At the DFT (LDA) level, the (10-10) surface of TiMoN2 (P-3m1) (7.3 Å film) shows a density of electronic states g(E) within roughly 0.2 eV on either side of the Fermi level of 0.568 states/eV per atom. According to DFT-PBEsol, MnP-type VS has a density of electronic states g(E) within roughly 0.2 eV on either side of the Fermi level of 0.895 states/eV per atom. At the DFT-PBEsol level, CsCl-type PdMg (Pm-3m, #221) shows a density of electronic states g(E) within roughly 0.2 eV on either side of the Fermi level of 0.435 states/eV per atom. At the DFT-PBE level, Pt2Nb(110) (Immm, #71) (t_film = 9.1 Å) shows a density of electronic states g(E) within roughly 0.2 eV on either side of the Fermi level of 0.823 states/eV per atom. According to DFT (LDA), V2CB(110) (P4/mmm, #123) (t_film = 4.2 Å) has a density of electronic states g(E) within roughly 0.2 eV on either side of the Fermi level of 0.620 states/eV per atom. At the DFT-PBEsol level, CoCu3 (C2/c) shows a density of electronic states g(E) within roughly 0.2 eV on either side of the Fermi level of 0.756 states/eV per atom, a spin polarization ratio near the Fermi energy of -53.56 % and a highest spin magnetic moment among all atomic sites of 1.470 Bohr magnetons. At the DFT (r2SCAN) level, the (001) surface of PtNi2 (Immm) (11.6 Å film) shows a density of electronic states g(E) within roughly 0.2 eV on either side of the Fermi level of 1.185 states/eV per atom, a spin polarization ratio near the Fermi energy of -72.39 % and a highest spin magnetic moment among all atomic sites of 1.079 Bohr magnetons. According to DFT-PBE, Nb3TaAsP3 (Cm, #8) (remark: doubtful) has a density of electronic states g(E) within roughly 0.2 eV on either side of the Fermi level of 0.145 states/eV per atom. According to DFT-PBE, the (010) surface of PtPdGe2 (Pmn21) (11.4 Å film) has a density of electronic states g(E) within roughly 0.2 eV on either side of the Fermi level of 0.353 states/eV per atom. According to DFT-PBE, MnNbBaAs2(100) (I-4m2, #119) (t_film = 6.0 Å) has a density of electronic states g(E) within roughly 0.2 eV on either side of the Fermi level of 0.811 states/eV per atom, a spin polarization ratio near the Fermi energy of 3.36 % and a highest spin magnetic moment among all atomic sites of 3.818 Bohr magnetons. At the PW91 level, MoW2 (Fmmm, #69) shows a density of electronic states g(E) within roughly 0.2 eV on either side of the Fermi level of 0.533 states/eV per atom and an average Fermi velocity of 7.197 10⁵ m/s. According to DFT-PBEsol, the (110) surface of Ti2GaAl (Pmmm) (4.6 Å film) has a density of electronic states g(E) within roughly 0.2 eV on either side of the Fermi level of 1.639 states/eV per atom. According to DFT-PBE, face-centered cubic Co(111) (t_film = 18.3 Å) has a density of electronic states g(E) within roughly 0.2 eV on either side of the Fermi level of 1.102 states/eV per atom, a spin polarization ratio near the Fermi energy of -72.74 % and a highest spin magnetic moment among all atomic sites of 1.730 Bohr magnetons. According to DFT (r2SCAN), a (10-10) thin film of GaTi2 (thickness ≈ 8 Å, Ag substituted for the outermost Ga) has a density of electronic states g(E) within roughly 0.2 eV on either side of the Fermi level of 1.306 states/eV per atom. According to DFT-PBEsol, C40 NbSi2 (P6422, #181) has a density of electronic states g(E) within roughly 0.2 eV on either side of the Fermi level of 0.393 states/eV per atom. At the DFT-PBEsol level, Ni2ThP2(100) (P4/nmm, #129) (t_film = 10.2 Å) shows a density of electronic states g(E) within roughly 0.2 eV on either side of the Fermi level of 0.533 states/eV per atom. At the DFT-PBE level, TaHfC2(11-20) (R-3m, #166) (t_film = 9.5 Å) (remark: doubtful) shows a density of electronic states g(E) within roughly 0.2 eV on either side of the Fermi level of 0.359 states/eV per atom. At the DFT (r2SCAN) level, YB2C2 (P4/mbm) shows a density of electronic states g(E) within roughly 0.2 eV on either side of the Fermi level of 0.172 states/eV per atom. At the DFT (LDA) level, EuTe(001) (Fm-3m, #225) (t_film = 9.6 Å) (remark: doubtful) shows a density of electronic states g(E) within roughly 0.2 eV on either side of the Fermi level of 0.595 states/eV per atom and a spin polarization ratio near the Fermi energy of 88.41 %. According to r²SCAN+SOC, BiPbAg2Li4(11-20) (R3m, #160) (t_film = 9.4 Å) (remark: doubtful) has a density of electronic states g(E) within roughly 0.2 eV on either side of the Fermi level of 0.215 states/eV per atom. At the optB86b-vdW level, ZnCuAgPt(110) (Pmm2, #25) (t_film = 4.5 Å) shows a density of electronic states g(E) within roughly 0.2 eV on either side of the Fermi level of 0.383 states/eV per atom. According to DFT-PBEsol, Fe4Cr3(100) (C2/m, #12) (t_film = 12.4 Å) (remark: doubtful) has a density of electronic states g(E) within roughly 0.2 eV on either side of the Fermi level of 1.068 states/eV per atom, a spin polarization ratio near the Fermi energy of 23.54 % and a highest spin magnetic moment among all atomic sites of 2.793 Bohr magnetons. At the DFT-PBE level, ordered Ta0.5Nb0.5N (P-3m1, #164) shows a density of electronic states g(E) within roughly 0.2 eV on either side of the Fermi level of 0.291 states/eV per atom and an average Fermi velocity of 4.287 10⁵ m/s. At the vdW-DF-cx level, an ultrathin sheet of HfTe2 (P-3m1, #164) (number of layers: 1) shows a density of electronic states g(E) within roughly 0.2 eV on either side of the Fermi level of 0.296 states/eV per atom. According to DFT (r2SCAN), Co2SrAs2(101) (I4/mmm, #139) (t_film = 3.7 Å) has a density of electronic states g(E) within roughly 0.2 eV on either side of the Fermi level of 0.680 states/eV per atom, a spin polarization ratio near the Fermi energy of -25.53 % and a highest spin magnetic moment among all atomic sites of 1.287 Bohr magnetons. According to DFT-PBE, Hg2Mg(101) (I4/mmm, #139) (t_film = 10.5 Å) (remark: doubtful) has a density of electronic states g(E) within roughly 0.2 eV on either side of the Fermi level of 0.365 states/eV per atom. According to DFT-PBEsol, the (11-20) surface of CoNiCu (P3m1) (3.7 Å film) has a density of electronic states g(E) within roughly 0.2 eV on either side of the Fermi level of 1.322 states/eV per atom, a spin polarization ratio near the Fermi energy of -71.96 % and a highest spin magnetic moment among all atomic sites of 1.894 Bohr magnetons. According to DFT (LDA), ZnAl2 (Immm) has a density of electronic states g(E) within roughly 0.2 eV on either side of the Fermi level of 0.367 states/eV per atom. At the DFT (r2SCAN) level, CoIrGeSi(100) (P21, #4) (t_film = 13.8 Å) shows a density of electronic states g(E) within roughly 0.2 eV on either side of the Fermi level of 0.599 states/eV per atom. According to DFT (LDA), the (0001) surface of hcp Li (P63/mmc) (5.0 Å film) has a density of electronic states g(E) within roughly 0.2 eV on either side of the Fermi level of 0.553 states/eV per atom. According to DFT-PBE, CoFeBeSi(110) (F-43m, #216) (t_film = 9.4 Å) (remark: doubtful) has a density of electronic states g(E) within roughly 0.2 eV on either side of the Fermi level of 0.718 states/eV per atom. At the BLYP level, IrO2 (P42/mnm) shows a density of electronic states g(E) within roughly 0.2 eV on either side of the Fermi level of 0.537 states/eV per atom.